Computed values

P21/c monoclinic phase of Hf0.5Zr0.5O2 with N dopants at 3.12% of anion sites and charge-neutralizing O vacancies at 1.56% of sites, ε_xx = ε_yy = 0% referred to the polar phase's (001) plane, this phase's own lowest-energy orientation, one SQS realization, Hf16Zr16O61N2 by GGA-PBEsol (remark: not checked against measurements) -> intermediate edge length of the pseudocubic cell 5.239 Å